Computed values

Ba2Sc2(B2O5)(BO3)2 (P-1) by PBE0 -> magnetic moment per atom 0.00 Bohr magnetons per atom